crystal, system, functional, remark, result
a-InGaZnO (In:Ga:Zn = 3:2:1), "O atom (bonded to 2 In and 2 Ga at 1.90 to 2.41 Å), pristine, quenched model 3", r²SCAN with semicore states, such values missed their lab check; a learned potential made the glass, ¹⁷O C_Q -4.02 MHz
amorphous In-Zn mixed oxide with a molar In-to-Zn ratio of 2:1, "O atom (bonded to 4 In; 3.25 Å from the defect) at interstitial H (charge -1; as H on metal; nearest metals In at 1.8 Å, In at 2.0 Å, Zn at 2.9 Å, Zn at 3.1 Å and In at 3.4 Å)", LAK on r²SCAN geometries, "such values missed their lab check; a learned potential made the glass; usually not the lowest form at this charge; the sign means little, as η is near 1", ¹⁷O C_Q -2.16 MHz
a-InGaZnO (In:Ga:Zn = 1:2:1), "O atom (bonded to 1 Ga and 3 Zn; 2.47 Å from the defect) at interstitial H (charge -1; as H on metal; nearest metals Zn at 1.7 Å, Ga at 1.9 Å, Zn at 2.4 Å, Ga at 2.5 Å and In at 3.4 Å)", LAK on r²SCAN geometries, "such values missed their lab check; a learned potential made the glass; usually not the lowest form at this charge; the sign means little, as η is near 1", ¹⁷O C_Q -1.67 MHz
amorphous Ga-Zn oxide (Ga:Zn = 2:1), "O atom (bonded to 2 Ga and 1 Zn; 3.66 Å from the defect) at interstitial H (charge +1; as a hydroxyl; nearest metals Zn at 2.3 Å, Ga at 2.4 Å, Zn at 2.5 Å, Ga at 2.7 Å and Ga at 3.2 Å)", HSE06 on r²SCAN geometries, such values missed their lab check; a learned potential made the glass; includes a lasting rearrangement of the glass, ¹⁷O C_Q 4.80 MHz
a-InGaZnO (In:Ga:Zn = 1:4:1), "O atom (bonded to 1 In, 2 Ga and 1 Zn; 3.51 Å from the defect) at interstitial H (charge +1; as a hydroxyl; nearest metals Ga at 2.2 Å, Zn at 2.4 Å, Ga at 2.7 Å, In at 2.8 Å and In at 2.9 Å)", LAK on r²SCAN geometries, "such values missed their lab check; a learned potential made the glass; the sign means little, as η is near 1", ¹⁷O C_Q 1.54 MHz
a-InGaZnO (In:Ga:Zn = 2:1:2), "O atom (bonded to 1 In and 2 Ga; 2.92 Å from the defect) at an O vacancy (charge +2; the missing O was bonded to 2 In and 1 Zn; nearest metals In at 2.2 Å, In at 2.3 Å, Zn at 2.5 Å, Zn at 2.9 Å and Ga at 3.5 Å)", LAK on r²SCAN geometries, such values missed their lab check; a learned potential made the glass, ¹⁷O C_Q 4.76 MHz
amorphous Ga-Zn mixed oxide with a molar Ga-to-Zn ratio of 5:1, "O atom (neighbours Ga at 1.84 Å (which has 4 O), Ga at 1.94 Å (3 O), Ga at 1.98 Å (3 O); 2.49 Å from the defect) at an O vacancy with one H 2.0 Å away (charge -1; as H on metal; the missing O was bonded to 3 Ga; the metals nearest to the vacant site are Ga at 1.2 Å, Ga at 1.5 Å, Ga at 2.9 Å, Ga at 3.3 Å and Ga at 3.5 Å)", LAK on r²SCAN geometries, such values missed their lab check; a learned potential made the glass; metals trap two of the electrons; includes a lasting rearrangement of the glass, ¹⁷O C_Q 5.55 MHz; quadrupolar asymmetry parameter ηQ 0.46
a-InGaZnO (In:Ga:Zn = 3:1:1), "O atom (bonded to 1 In and 3 Zn at 2.01 to 2.13 Å), pristine, quenched model 8", LAK on r²SCAN geometries, such values missed their lab check; a learned potential made the glass, ¹⁷O C_Q 3.34 MHz
a-InGaZnO (In:Ga:Zn = 4:1:1), "O atom (bonded to 2 In and 1 Zn; to 3 In and 1 Zn without the defect; 1.43 Å from the defect) at interstitial H (charge -1; as a hydroxyl; nearest metals Zn at 2.5 Å, In at 2.5 Å, In at 2.7 Å, In at 2.8 Å and In at 3.0 Å)", LAK on r²SCAN geometries, "such values missed their lab check; a learned potential made the glass; metals trap two of the electrons, and in HSE06 such forms are almost never as stable as charge +1; includes a lasting rearrangement of the glass", ¹⁷O C_Q 3.69 MHz
amorphous In-Zn mixed oxide with a molar In-to-Zn ratio of 1:5, "O atom (bonded to 1 In and 3 Zn; 3.07 Å from the defect) at an O vacancy (charge 0; the missing O was bonded to 2 In and 2 Zn; nearest metals In at 1.7 Å, Zn at 1.9 Å, Zn at 2.1 Å, In at 2.9 Å and Zn at 3.2 Å)", HSE06 on r²SCAN geometries, such values missed their lab check; a learned potential made the glass; it may ionize in a larger cell, ¹⁷O C_Q -1.75 MHz
amorphous In-Ga-Zn oxide (In:Ga:Zn = 5:1:3), "O atom (neighbours Zn at 1.95 Å (which has 3 O), In at 2.10 Å (5 O), In at 2.28 Å (6 O), In at 2.32 Å (5 O); 2.02 Å from the defect) at an O vacancy holding one H (charge +1; as H on metal; the missing O was bonded to 2 In and 2 Zn; nearest metals Zn at 1.9 Å, Zn at 2.0 Å, In at 2.2 Å, In at 2.4 Å and Ga at 3.3 Å)", LAK on r²SCAN geometries, such values missed their lab check; a learned potential made the glass, ¹⁷O C_Q -2.56 MHz; quadrupolar asymmetry parameter ηQ 0.01
amorphous Ga-Zn mixed oxide with a molar Ga-to-Zn ratio of 1:1, "O atom (bonded to 2 Ga and 1 Zn at 1.83 to 1.98 Å), pristine, quenched model 4", LAK on r²SCAN geometries, such values missed their lab check; a learned potential made the glass, ¹⁷O C_Q 4.03 MHz